Relaxed structures from a DFT study of the ligand transfer F* + AlCl(CH3)2 → CH3* + AlFCl(CH3), which hands CH3 to a top Al atom (originally bonded to 5 F) on α-AlF3(01-12) at its fivefold site

They can include metastable forms and reference structures, such as a clean host or a free molecule. Learned potentials proposed many of the starting structures, and made any amorphous part.

A slab (Al49C2ClF144H6), relaxed in r2SCAN+rVV10 with the first 56 atoms held:
202
Lattice="13.872 0 0 0.5614 13.8607 0 0 0 27.5" pbc="T T F"
F 6.68 0.451 6
F 13.616 0.451 6.001
F 3.353 3.916 6
F 10.285 3.914 6.001
F 6.958 7.379 6.001
F 13.898 7.383 6
F 3.633 10.847 6
F 10.57 10.849 6
F 1.965 0.369 7.363
F 8.901 0.369 7.363
F 3.991 1.794 7.396
F 10.927 1.794 7.397
F 5.574 3.834 7.363
F 12.509 3.834 7.362
F 0.663 5.26 7.395
F 7.6 5.259 7.396
F 2.246 7.3 7.363
F 9.181 7.299 7.362
F 4.272 8.725 7.396
F 11.207 8.725 7.395
F 5.854 10.765 7.363
F 12.791 10.765 7.363
F 0.944 12.19 7.396
F 7.88 12.19 7.396
Al 0.153 0.141 7.579
Al 7.089 0.141 7.579
Al 3.762 3.606 7.579
Al 10.697 3.606 7.58
Al 0.434 7.072 7.579
Al 7.37 7.071 7.579
Al 4.042 10.536 7.579
Al 10.978 10.537 7.579
Al 3.605 0.18 7.966
Al 10.541 0.18 7.967
Al 0.277 3.646 7.966
Al 7.214 3.645 7.967
Al 3.886 7.111 7.966
Al 10.822 7.111 7.965
Al 0.559 10.576 7.966
Al 7.494 10.576 7.966
F 6.93 1.913 8.076
F 13.866 1.913 8.076
F 2.002 3.298 8.083
F 8.938 3.297 8.086
F 3.603 5.378 8.076
F 10.539 5.378 8.075
F 5.611 6.763 8.085
F 12.546 6.763 8.082
F 7.211 8.843 8.075
F 14.147 8.843 8.077
F 2.283 10.227 8.084
F 9.219 10.228 8.083
F 3.883 12.308 8.076
F 10.819 12.308 8.077
F 5.891 13.693 8.084
F 12.827 13.693 8.084
F 4.125 3.346 9.439
F 0.807 6.838 9.414
F 7.745 6.816 9.425
F 4.418 10.265 9.42
F 11.346 10.26 9.421
F 8.032 13.735 9.428
F 1.089 13.761 9.447
F 11.032 3.374 9.503
F 3.296 0.614 9.607
F 10.202 0.64 9.591
F 13.844 4.023 9.606
F 6.967 4.073 9.624
F 3.558 7.538 9.609
F 10.511 7.513 9.623
F 7.176 11.007 9.616
F 14.11 10.953 9.622
F 4.562 12.402 10.846
F 11.482 12.405 10.814
F 5.474 0.603 10.891
F 12.398 0.593 10.879
F 7.637 2.01 10.899
F 2.141 4.059 10.909
F 4.273 5.481 10.893
F 5.723 7.543 10.852
F 12.655 7.578 10.896
F 7.867 8.963 10.891
F 2.397 10.98 10.885
F 9.333 11.009 10.893
F 0.692 1.998 11.031
F 9.089 4.073 11.05
F 11.206 5.483 10.992
F 0.938 8.936 10.963
Al 7.221 0.285 11.147
Al 0.531 7.203 11.141
Al 7.468 7.214 11.142
Al 4.149 10.67 11.132
Al 11.085 10.672 11.133
Al 0.278 0.251 11.199
Al 3.894 3.735 11.191
Al 3.748 0.271 11.318
Al 10.678 0.278 11.262
Al 10.837 3.741 11.316
Al 0.411 3.765 11.321
Al 4.01 7.207 11.335
Al 7.358 3.752 11.376
Al 10.942 7.218 11.37
Al 0.683 10.662 11.372
Al 7.616 10.685 11.354
F 13.968 5.526 11.48
F 3.495 2.014 11.628
F 5.618 3.38 11.553
F 12.567 3.369 11.601
F 7.076 5.521 11.616
F 2.254 6.872 11.596
F 9.18 6.911 11.62
F 3.76 8.979 11.603
F 10.674 8.994 11.612
F 5.865 10.366 11.625
F 12.792 10.353 11.63
F 14.295 12.401 11.573
F 7.376 12.451 11.625
F 2.57 13.768 11.602
F 9.5 13.795 11.603
F 10.436 1.995 11.665
F 6.981 0.74 12.925
F 3.725 4.155 12.931
F 14.097 7.513 12.927
F 7.135 7.702 12.875
F 3.833 11.16 12.874
F 10.788 11.184 12.885
F 13.802 0.494 12.955
F 0.756 3.811 13.031
F 4.42 6.986 13.041
F 11.609 13.722 12.974
F 4.769 13.792 13.017
F 7.644 3.471 13.093
F 10.72 4.086 13.087
F 11.32 7 13.084
F 1.055 10.433 13.113
F 7.993 10.43 13.09
F 2.145 0.662 14.211
F 2.346 7.581 14.324
F 11.133 1.996 14.419
F 4.341 2.074 14.357
F 7.839 5.659 14.438
F 9.274 7.666 14.403
F 4.515 9.1 14.392
F 11.468 9.103 14.378
F 8.132 12.571 14.414
F 5.742 4.142 14.497
Al 7.543 7.381 14.526
Al 4.228 10.826 14.52
Al 11.184 10.809 14.527
F 5.97 11.072 14.46
F 12.917 11.07 14.472
Al 10.866 0.315 14.638
Al 7.271 0.431 14.597
F 13.886 2.143 14.638
Al 0.627 7.328 14.6
F 1.207 12.53 14.563
Al 0.402 0.42 14.701
F 2.298 3.375 14.723
Al 4.021 3.847 14.705
F 12.755 4.291 14.658
Al 3.854 0.396 14.751
F 9.089 0.588 14.8
Al 0.564 3.818 14.845
Al 7.481 3.902 14.938
Al 4.107 7.338 14.86
Al 11.033 7.355 14.908
Al 7.743 10.811 14.92
F 9.195 3.516 14.984
Al 10.968 3.852 15
F 0.968 5.611 14.979
F 3.745 5.582 14.994
Al 0.817 10.792 14.972
F 10.655 5.637 15.112
F 5.911 7.064 15.106
F 12.847 7.055 15.124
F 2.625 10.501 15.145
F 9.558 10.538 15.108
F 4.088 12.501 15.12
F 5.622 0.082 15.165
F 12.517 0.089 15.208
F 7.137 2.052 15.186
F 0.512 8.989 15.15
F 7.407 9.035 15.154
F 11.07 12.498 15.187
F 0.913 0.749 16.389
F 3.335 0.865 16.383
F 3.758 7.764 16.434
F 7.263 4.287 16.544
F 10.774 7.881 16.472
F 7.492 11.281 16.499
F 0.886 3.344 16.588
F 0.492 11.121 16.572
C 11.323 3.372 16.872
H 12.042 2.552 16.995
Cl 3.918 3.517 16.989
Al 2.067 2.007 17.173
H 10.414 3.081 17.408
H 11.74 4.213 17.435
C 1.87 1.743 19.06
H 0.841 1.485 19.319
H 2.508 0.932 19.42
H 2.137 2.639 19.623

A slab (Al49C2ClF144H6), relaxed in r2SCAN+rVV10 with the first 56 atoms held:
202
Lattice="13.872 0 0 0.5614 13.8607 0 0 0 27.5" pbc="T T F"
F 6.68 0.451 6
F 13.616 0.451 6.001
F 3.353 3.916 6
F 10.285 3.914 6.001
F 6.958 7.379 6.001
F 13.898 7.383 6
F 3.633 10.847 6
F 10.57 10.849 6
F 1.965 0.369 7.363
F 8.901 0.369 7.363
F 3.991 1.794 7.396
F 10.927 1.794 7.397
F 5.574 3.834 7.363
F 12.509 3.834 7.362
F 0.663 5.26 7.395
F 7.6 5.259 7.396
F 2.246 7.3 7.363
F 9.181 7.299 7.362
F 4.272 8.725 7.396
F 11.207 8.725 7.395
F 5.854 10.765 7.363
F 12.791 10.765 7.363
F 0.944 12.19 7.396
F 7.88 12.19 7.396
Al 0.153 0.141 7.579
Al 7.089 0.141 7.579
Al 3.762 3.606 7.579
Al 10.697 3.606 7.58
Al 0.434 7.072 7.579
Al 7.37 7.071 7.579
Al 4.042 10.536 7.579
Al 10.978 10.537 7.579
Al 3.605 0.18 7.966
Al 10.541 0.18 7.967
Al 0.277 3.646 7.966
Al 7.214 3.645 7.967
Al 3.886 7.111 7.966
Al 10.822 7.111 7.965
Al 0.559 10.576 7.966
Al 7.494 10.576 7.966
F 6.93 1.913 8.076
F 13.866 1.913 8.076
F 2.002 3.298 8.083
F 8.938 3.297 8.086
F 3.603 5.378 8.076
F 10.539 5.378 8.075
F 5.611 6.763 8.085
F 12.546 6.763 8.082
F 7.211 8.843 8.075
F 14.147 8.843 8.077
F 2.283 10.227 8.084
F 9.219 10.228 8.083
F 3.883 12.308 8.076
F 10.819 12.308 8.077
F 5.891 13.693 8.084
F 12.827 13.693 8.084
F 4.137 3.341 9.417
F 0.819 6.806 9.419
F 11.356 10.249 9.414
F 4.418 10.278 9.424
F 1.1 13.727 9.422
F 8.024 13.733 9.424
F 11.048 3.355 9.48
F 7.73 6.833 9.462
F 3.297 0.603 9.619
F 10.191 0.629 9.587
F 6.93 4.074 9.616
F 13.848 4.065 9.615
F 3.589 7.543 9.618
F 10.506 7.525 9.612
F 7.181 10.996 9.616
F 14.107 11.004 9.613
F 12.393 0.573 10.843
F 12.677 7.53 10.844
F 11.482 12.389 10.811
F 5.463 0.611 10.919
F 0.684 2 10.884
F 7.612 2.01 10.866
F 2.134 4.069 10.865
F 4.273 5.493 10.882
F 11.225 5.466 10.95
F 5.741 7.55 10.944
F 0.942 8.953 10.885
F 7.882 8.953 10.929
F 2.4 11.005 10.866
F 9.347 10.996 10.876
F 4.55 12.423 10.885
F 9.081 4.048 10.98
Al 0.277 0.276 11.135
Al 7.215 0.284 11.142
Al 3.881 3.751 11.135
Al 0.55 7.204 11.134
Al 4.154 10.681 11.139
Al 11.091 10.656 11.124
Al 7.493 7.211 11.226
Al 10.673 0.258 11.251
Al 10.832 3.726 11.272
Al 10.965 7.198 11.329
Al 0.693 10.678 11.344
Al 7.624 10.682 11.349
Al 3.74 0.29 11.357
Al 0.427 3.741 11.353
Al 7.35 3.748 11.355
Al 4.024 7.221 11.361
F 3.481 2.048 11.613
F 10.448 1.975 11.638
F 5.587 3.412 11.575
F 12.572 3.37 11.602
F 7.09 5.504 11.621
F 14.04 5.507 11.614
F 2.263 6.899 11.607
F 9.229 6.881 11.624
F 3.757 8.99 11.613
F 10.716 8.971 11.61
F 5.868 10.372 11.617
F 12.808 10.361 11.612
F 14.312 12.442 11.616
F 7.378 12.452 11.605
F 2.544 13.817 11.632
F 9.502 13.789 11.595
F 13.778 0.726 12.892
F 7.013 0.758 12.903
F 3.587 4.213 12.872
F 14.099 7.687 12.872
F 10.796 11.122 12.891
F 3.815 11.157 12.871
F 10.63 4.081 13.009
F 11.439 7.006 13.036
F 7.246 7.643 12.974
F 11.625 13.67 12.959
F 4.136 0.012 13.075
F 0.864 3.448 13.053
F 7.64 3.431 13.059
F 4.375 6.959 13.081
F 1.075 10.43 13.074
F 8.043 10.456 13.057
F 11.168 1.954 14.27
F 12.73 4.087 14.333
F 7.865 5.603 14.345
F 9.404 7.666 14.337
F 5.983 11.097 14.346
F 8.206 12.585 14.33
F 2.11 0.637 14.394
F 4.265 2.148 14.407
F 0.943 5.632 14.363
F 2.382 7.604 14.429
F 4.525 9.113 14.43
F 12.919 11.051 14.386
Al 0.377 0.447 14.533
Al 3.974 3.897 14.529
F 5.706 4.113 14.472
Al 0.651 7.352 14.516
Al 4.248 10.838 14.515
Al 11.19 10.806 14.543
F 1.16 12.571 14.452
Al 10.88 0.301 14.619
Al 7.306 0.427 14.574
F 11.491 9.076 14.6
Al 7.644 7.338 14.722
F 9.129 0.592 14.818
Al 11.098 7.276 14.8
Al 3.88 0.414 14.906
F 9.216 3.493 14.949
Al 11.005 3.771 14.887
Al 0.546 3.89 14.888
Al 7.499 3.898 14.886
Al 4.161 7.345 14.922
Al 0.82 10.795 14.909
Al 7.738 10.844 14.867
F 10.741 5.578 15.033
F 5.677 0.07 15.097
F 2.35 3.55 15.081
F 3.817 5.545 15.129
F 12.886 7.037 15.13
F 5.923 7.051 15.085
F 0.495 9.006 15.116
F 7.434 9.096 15.072
F 2.609 10.528 15.104
F 9.567 10.564 15.112
F 4.113 12.477 15.136
F 12.566 0.119 15.171
F 0.25 2.061 15.159
F 7.161 2.052 15.15
F 11.128 12.496 15.203
F 8.155 7.098 16.435
F 7.438 11.403 16.407
F 3.572 0.83 16.485
F 7.25 4.269 16.493
F 0.342 4.354 16.472
F 10.75 7.572 16.524
F 3.839 7.773 16.499
F 0.462 11.204 16.484
C 11.349 3.23 16.741
H 12.199 2.552 16.861
H 10.472 2.741 17.185
H 11.577 4.075 17.397
Al 9.377 7.403 17.695
H 9.247 4.97 18.34
Cl 9.137 9.396 18.317
C 9.564 5.884 18.847
H 10.59 5.741 19.196
H 8.938 6 19.735

A slab (Al48CF143H3), relaxed in r2SCAN+rVV10 with the first 56 atoms held:
195
Lattice="13.872 0 0 0.5614 13.8607 0 0 0 27.5" pbc="T T F"
F 6.68 0.451 6
F 13.616 0.451 6.001
F 3.353 3.916 6
F 10.285 3.914 6.001
F 6.958 7.379 6.001
F 13.898 7.383 6
F 3.633 10.847 6
F 10.57 10.849 6
F 1.965 0.369 7.363
F 8.901 0.369 7.363
F 3.991 1.794 7.396
F 10.927 1.794 7.397
F 5.574 3.834 7.363
F 12.509 3.834 7.362
F 0.663 5.26 7.395
F 7.6 5.259 7.396
F 2.246 7.3 7.363
F 9.181 7.299 7.362
F 4.272 8.725 7.396
F 11.207 8.725 7.395
F 5.854 10.765 7.363
F 12.791 10.765 7.363
F 0.944 12.19 7.396
F 7.88 12.19 7.396
Al 0.153 0.141 7.579
Al 7.089 0.141 7.579
Al 3.762 3.606 7.579
Al 10.697 3.606 7.58
Al 0.434 7.072 7.579
Al 7.37 7.071 7.579
Al 4.042 10.536 7.579
Al 10.978 10.537 7.579
Al 3.605 0.18 7.966
Al 10.541 0.18 7.967
Al 0.277 3.646 7.966
Al 7.214 3.645 7.967
Al 3.886 7.111 7.966
Al 10.822 7.111 7.965
Al 0.559 10.576 7.966
Al 7.494 10.576 7.966
F 6.93 1.913 8.076
F 13.866 1.913 8.076
F 2.002 3.298 8.083
F 8.938 3.297 8.086
F 3.603 5.378 8.076
F 10.539 5.378 8.075
F 5.611 6.763 8.085
F 12.546 6.763 8.082
F 7.211 8.843 8.075
F 14.147 8.843 8.077
F 2.283 10.227 8.084
F 9.219 10.228 8.083
F 3.883 12.308 8.076
F 10.819 12.308 8.077
F 5.891 13.693 8.084
F 12.827 13.693 8.084
F 4.159 3.339 9.411
F 0.81 6.8 9.423
F 7.745 6.814 9.426
F 4.417 10.272 9.426
F 11.349 10.255 9.412
F 8.025 13.739 9.423
F 11.049 3.368 9.496
F 1.071 13.749 9.473
F 3.311 0.605 9.619
F 10.22 0.648 9.588
F 6.935 4.076 9.622
F 13.8 4.082 9.588
F 3.565 7.539 9.613
F 10.514 7.506 9.623
F 7.174 11.007 9.613
F 14.117 10.982 9.62
F 2.139 4.067 10.786
F 11.486 12.402 10.801
F 5.472 0.62 10.91
F 12.403 0.592 10.931
F 0.683 1.998 10.903
F 7.611 2.025 10.884
F 4.276 5.489 10.879
F 5.728 7.542 10.87
F 12.672 7.519 10.887
F 0.93 8.928 10.911
F 7.874 8.959 10.884
F 2.402 10.986 10.88
F 9.335 11.002 10.874
F 4.565 12.415 10.879
F 9.083 4.068 11
F 11.212 5.471 10.985
Al 7.217 0.287 11.142
Al 3.882 3.747 11.122
Al 0.547 7.192 11.141
Al 7.479 7.219 11.144
Al 4.153 10.682 11.144
Al 11.087 10.671 11.124
Al 0.282 0.267 11.259
Al 10.679 0.27 11.26
Al 0.426 3.733 11.253
Al 10.834 3.732 11.292
Al 4.02 7.22 11.346
Al 7.62 10.687 11.349
Al 3.75 0.284 11.36
Al 7.354 3.758 11.366
Al 10.951 7.209 11.366
Al 0.689 10.666 11.361
F 10.438 1.995 11.647
F 3.485 2.055 11.606
F 5.589 3.432 11.6
F 12.588 3.385 11.622
F 7.084 5.525 11.614
F 14.055 5.481 11.592
F 2.269 6.879 11.607
F 9.191 6.905 11.621
F 3.768 8.979 11.617
F 10.694 8.983 11.597
F 5.87 10.36 11.617
F 12.797 10.353 11.606
F 14.307 12.417 11.639
F 7.378 12.452 11.618
F 2.572 13.798 11.629
F 9.5 13.795 11.568
F 7.035 0.755 12.905
F 0.968 3.51 12.94
F 3.537 4.229 12.865
F 14.11 7.549 12.91
F 7.145 7.698 12.878
F 3.842 11.15 12.882
F 10.769 11.163 12.866
F 13.876 0.695 13.022
F 10.651 4.077 13.049
F 11.574 13.71 12.966
F 4.189 0.01 13.058
F 7.681 3.489 13.079
F 4.405 6.953 13.071
F 11.351 7.009 13.073
F 1.079 10.341 13.064
F 8.002 10.415 13.073
F 2.175 0.708 14.303
F 4.271 2.186 14.348
F 12.914 11.058 14.337
F 1.177 12.489 14.316
F 11.104 2.002 14.373
F 5.713 4.151 14.399
F 12.798 4.192 14.357
F 7.838 5.66 14.442
F 2.358 7.505 14.382
F 9.293 7.65 14.386
F 4.492 9.1 14.425
F 11.479 9.092 14.405
F 5.981 11.047 14.446
F 8.18 12.561 14.362
Al 3.99 3.899 14.508
Al 7.563 7.389 14.529
Al 11.196 10.808 14.51
Al 4.227 10.851 14.542
Al 10.875 0.308 14.633
Al 7.3 0.42 14.579
Al 0.6 3.805 14.609
Al 0.62 7.356 14.58
Al 0.481 0.353 14.848
F 9.104 0.585 14.838
F 0.913 5.571 14.815
Al 3.855 0.436 14.897
Al 10.987 3.836 14.921
Al 7.475 3.896 14.913
Al 4.133 7.348 14.904
Al 11.046 7.351 14.903
Al 0.812 10.827 14.898
Al 7.757 10.823 14.902
F 9.202 3.551 15.048
F 10.715 5.62 15.043
F 5.676 0.075 15.082
F 12.511 0.124 15.147
F 7.151 2.067 15.129
F 0.225 2.2 15.105
F 2.317 3.59 15.119
F 3.834 5.533 15.127
F 12.867 7.045 15.133
F 5.928 7.076 15.112
F 0.525 8.999 15.121
F 2.609 10.519 15.133
F 9.57 10.525 15.089
F 4.11 12.5 15.136
F 7.435 9.036 15.154
F 11.088 12.484 15.178
F 0.849 0.11 16.442
F 3.698 0.956 16.462
F 7.127 4.279 16.496
F 3.779 7.738 16.48
F 10.765 7.816 16.478
F 14.258 11.143 16.468
F 7.517 11.311 16.474
C 11.525 3.456 16.768
H 12.226 2.623 16.893
H 11.992 4.326 17.245
H 10.659 3.225 17.396
